C [Fd-3m], recoil event initiated on the carbon sublattice, 4 C nearest neighbours, 184-atom supercell at 0 K, initial velocity ~3° from [110] and 37° from the vector to one of those neighbours, aimed to miss the C atom 2.5 Å ahead by 0.1 Å by r2SCAN molecular dynamics (remark: not checked against measurements) => displacement threshold energy Ed for creating a stable defect of any kind 59.0 eV, displacement threshold Td for generating any Frenkel pair 59.0 eV
SiC [P63mc], recoiling Si atom, 4H polytype, on one of the polytype's inequivalent sites, bonded to 4 C, 192-atom cell at 0 K, kicked along [0 1 -1 0.21], 68° from pointing at a bonded neighbour, on a line that passes 1.7 Å from the Si atom 2.6 Å ahead by RPBE molecular dynamics (remark: not checked against measurements) => displacement threshold energy Ed for creating a stable defect of any kind 28.4 eV
N4Si3, recoil event initiated on the nitrogen sublattice, β-Si3N4 structure, PKA off the threefold axes with 3 Si neighbors, 182-atom supercell, 0 K, recoil direction ~3° from [10-10] and 74° from the direction to a bonded neighbor, impact parameter 0.2 Å with the N atom 4.2 Å ahead by r2SCAN molecular dynamics (remark: not checked against measurements) => displacement threshold energy Ed for creating a stable defect of any kind 19.7 eV, displacement threshold Td for generating any Frenkel pair 19.7 eV
Al2O3, recoil event initiated on the aluminum sublattice, structure: corundum, PKA coordination: 6 O, cell: 190 atoms, temperature: 0 K, recoil angle to a bond axis: ~3° (toward that neighbor), angle from head-on to a bonded neighbor: 3°, angle to c axis: 115°, impact parameter: 0.1 Å (O atom 1.9 Å ahead) by r2SCAN molecular dynamics (remark: this method missed its lab check in oxides) => displacement threshold energy Ed for creating a stable defect of any kind 37.4 eV, displacement threshold Td for generating any Frenkel pair 37.4 eV
O2Si, recoil event initiated on the oxygen sublattice, α-quartz type, PKA coordinated by 2 Si, 180-atom supercell, 0 K, recoil direction [-0.37 -0.63 1 -0.83], 23° from the direction to a bonded neighbor, impact parameter 0.6 Å with the Si atom 1.5 Å ahead by r2SCAN molecular dynamics (remark: this method missed its lab check in oxides; the damage lies in a narrow window, as a stronger kick left none) => displacement threshold energy Ed for creating a stable defect of any kind 34.2 eV, displacement threshold Td for generating any Frenkel pair 41.0 eV
N2OSi2, recoil event initiated on the oxygen sublattice, sinoite lattice with c < b < a, 2-fold Si-coordinated site, cell size 200 atoms, temperature 0 K, knock-on direction ca. 3° from antiparallel to a site-to-neighbour bond, 29° off the vector to a bonded neighbour, 99° off the c axis, N atom 2.7 Å ahead with a lateral offset of 0.5 Å by r2SCAN molecular dynamics (remark: this method missed its lab check in oxides) => displacement threshold energy Ed for creating a stable defect of any kind 19.7 eV, displacement threshold Td for generating any Frenkel pair 19.7 eV
Si [Fd-3m], recoil event initiated on the silicon sublattice, T = 0 K, 144 atoms, CN = 4 (Si), initial velocity along [-1 0.03 0.54], 40° off the PKA→bonded neighbor vector, impact parameter b = 1.1 Å to Si 3.7 Å ahead by r2SCAN molecular dynamics (remark: not checked against measurements; the damage lies in a narrow window, as a stronger kick left none; may be too low, as the damage wasn't relaxed) => displacement threshold energy Ed for creating a stable defect of any kind 23.7 eV, displacement threshold Td for generating any Frenkel pair 34.2 eV
AsGa [F-43m], recoil event initiated on the arsenic sublattice, T = 0 K, 144 atoms, CN = 4 (Ga), initial velocity along [-0.2 -1 -0.57], 29° off the PKA→bonded neighbor vector, impact parameter b = 1.2 Å to Ga 2.1 Å ahead by r2SCAN molecular dynamics (remark: not checked against measurements) => displacement threshold energy Ed for creating a stable defect of any kind 21.6 eV, displacement threshold Td for generating any Frenkel pair 23.7 eV